Simulation summary

| Formula | Symmetry | System | Functional | Remark | Result | measured |
|---|---|---|---|---|---|---|
| boron nitride | - | thin film exposing the (110) face, ~8 Å thick | DFT (PBEsol) | - | electron affinity 4.26 eV | - |
| TiMo7 | No. 65 | Mo-site Nb (Nb_Mo) (site 1 of 4), dopant: Nb, 7.14% | DFT (PBEsol) | - | DOS near EF (about ±0.4 eV) 0.585 states/eV per atom | - |
| K2PbSiTe4 | C2/m | (010) surface, 6.3 Å film | DFT (PBE) | - | ionization energy 3.51 eV | - |
| TiMo2 | No. 69 | (010)-oriented surface, 6.9-Å-thick slab | r²SCAN+rVV10 | - | DOS near EF (about ±0.2 eV) 1.278 states/eV per atom | - |
| In4Al2PAs5 | No. 8 | - | DFT (PBE) | - | atomic volume 27.0 Å3/atom | - |
| Bi3SbTe6 | No. 8 | 2D sheet, 2 layers thick | PBE+D3 | doubtful | electron affinity 4.37 eV | - |
| Cd2SSe | No. 160 | (11-20)-oriented surface, 8.6-Å-thick slab | DFT (PBE) | - | surface energy per unit area 0.28 J m-2 | - |
| InGa2N3 | No. 156 | Ga-site Zn (Zn_Ga) (site 3 of 4), 1 of 12 replaced | DFT (PBEsol) | doubtful | substitutional energy 2.29 eV | - |
| bct tin | No. 139 | neutral interstitial C (C_i), 32-atom host supercell | DFT (r2SCAN) | doubtful: the k-mesh, or the interpolation on it, may be too coarse | DOS near EF (about ±0.4 eV) 0.529 states/eV per atom | - |
| ZrTi3Si8 | No. 8 | - | DFT (PBEsol) | - | lattice constant a 7.122 Å; b lattice parameter 7.174 Å; cell parameter along the c axis 7.073 Å | - |
| Hf4Se3S5 | - | 2D sheet | HSEsol | doubtful: it includes the strain energy of another functional's geometry | E_mix (reference: HfSe2 and HfS2 sheets of the same type) 1.542 meV/atom | - |
| In4GaAs5 | No. 44 | (100)-oriented surface, 8.6-Å-thick slab | DFT (PBE) | - | average nearest-neighbour interatomic distance 2.591 Å; z_max − z_min of the slab's atomic positions 7.174 Å; shortest nearest-neighbor distance 2.467 Å | - |
| WS3 | P4/ncc | sheet, 2 layers | r²SCAN+D3(BJ) | - | electron affinity 4.75 eV | - |
| PtCu3 | No. 221 | (111)-oriented surface, 10.8-Å-thick slab | PET-MAD-S 1.6 (machine-learned potential) | - | surface energy per unit area 1.70 J m-2 | - |
| C54 titanium digermanide | - | (100)-oriented surface, 3.7-Å-thick slab | DFT (PBE) | - | WF 3.80 eV | - |
| YSc2Al2GaN6 | C2 | - | PBE0 | - | calculated bandgap 3.04 eV | - |
| Ge3Si7 | No. 44 | - | hybrid DFT (HSE06) | - | calculated bandgap 1.07 eV | Si0.70Ge0.30 (alloy, amorphous): optical gap = 1.5 eV (film, hydrogenated amorphous alloy) |
| tetragonal zircon bismuth vanadate | - | - | DFT (PBE) | - | calculated bandgap 2.65 eV | - |
| La2Ni2In | P4/mbm | (100) surface, 7.5 Å film | DFT (PBEsol) | - | DOS near EF (about ±0.2 eV) 0.717 states/eV per atom | - |
| HfTaSe4 | No. 10 | 2D sheet, 4 layers thick | DFT (LDA) | doubtful: the k-mesh, or the interpolation on it, may be too coarse | DOS near EF (about ±0.2 eV) 0.394 states/eV per atom | - |
| magnesium silicon nitride | No. 156 | neutral antisite Si on the Mg sublattice (Si_Mg), 36-atom host supercell | DFT (PBEsol) | - | mean radial shift ⟨Δr⟩ of the defect's first neighbours (negative if inward) -0.205 Å; max. displacement of host atoms 0.278 Å | - |
| TaWS4 | No. 164 | S-site N (N_S) (site 4 of 4), 1 of 24 replaced | rev-vdW-DF2 | - | DOS near EF (about ±0.4 eV) 0.332 states/eV per atom | - |
| Zn2SSe | No. 156 | - | HSE06@PBE | - | calculated minimum vertical band gap 2.412 eV | - |
| Sn2SSe | No. 11 | 2D sheet, 2 layers thick | rev-vdW-DF2 | - | average nearest-neighbour interatomic distance 2.690 Å; vertical distance between the top and bottom atoms 19.91 Å; average interlayer spacing 11.44 Å | - |